First-principles data

DFT-r2SCAN gives Nb substituting for W in WPt3 (P63/mmc) (1 in 6) a DOS near EF (about ±0.4 eV) of 0.527 states/eV per atom.
MS-B86bl predicts that In substituting for Zn (InZn) in FeIr2Zn (P4/mmm, #123) (1 in every 8 substituted) has a DOS near EF (about ±0.4 eV) of 0.736 states/eV per atom, a spin polarization around the Fermi energy of -0.38 %, a net spin magnetic moment per cell of 0.142 Bohr magnetons and a maximum local spin moment of 2.644 Bohr magnetons.
vdW-DF2 predicts that neutral interstitial Mg (Mg_{i}) in BiMgPt6 (P4/mmm, #123) (supercell of 32 atoms) has a DOS near EF (about ±0.4 eV) of 0.496 states/eV per atom.
SG4 predicts that neutral N at an interstitial site (N_{i}) in BaCa (R-3m, #166) (supercell of 32 atoms) has a DOS near EF (about ±0.4 eV) of 1.448 states/eV per atom.
optPBE-vdW predicts that neutral antisite Ni on the Mg sublattice (NiMg) (14-fold site) in In2Mg3Ni2 (R-3m, #166) (supercell of 28 atoms) has a DOS near EF (about ±0.4 eV) of 0.402 states/eV per atom.
rMGGAC gives Sn substituting for Al (SnAl) (site 4 of 5) in Al5As3InP3 (P3m1, #156) (dopant: Sn, 20%) a DOS near EF (about ±0.4 eV) of 0.207 states/eV per atom.
DFT-PBEsol predicts that neutral antisite Ti on the Nb sublattice (TiNb) (site 2 of 3) in C2Ge2Nb3Ti (P3m1, #156) (supercell of 32 atoms) has a DOS near EF (about ±0.4 eV) of 0.476 states/eV per atom.
WC gives Bi substituting for Sn (BiSn) (5-fold site) in AuLaNiSn2 (Cmme, #67) (1 in every 12 substituted) a DOS near EF (about ±0.4 eV) of 0.425 states/eV per atom.